Task: estimate the r2SCAN on HSE06 geometries result for nitrogen on the oxygen site neighboring tantalum on the hafnium site in hafnia [Pca2$_1$, orthorhombic] (charge +1, spin 1/2, on the O site with 3 Hf at a mean 2.10 Å, about C1 symmetry, nucleus: O with 3 Hf at 2.03 to 2.15 Å, 2.84 Å from the atom with the most spin) (remark: the electron may be partly the host's own; in a test radical the isotropic part was over 25% off the all-electron value).
Answer: isotropic hyperfine interaction with the oxygen-17 nucleus -7.80 MHz and anisotropic ¹⁷O hyperfine coupling constant b (A∥ = a + 2b) -3.45 MHz

Task: estimate the HSE06 result for Cr on Ti's site in rutile TiO2 [P42/mnm] (charge +1, spin 1/2, about C1 symmetry, nucleus: O with 1 Cr at 1.84 Å and 2 Ti at 2.00 to 2.07 Å, 1.84 Å from the atom with the most spin).
Answer: isotropic hyperfine interaction with the oxygen-17 nucleus 4.56 MHz, anisotropic ¹⁷O hyperfine coupling constant b (A∥ = a + 2b) -8.65 MHz, C$_Q$(¹⁷O) -3.29 MHz, η$_Q$ 0.23, Voronoi spin population of the atom -0.009 electrons and spin-up minus spin-down s occupation in the atom's PAW sphere -0.001 electrons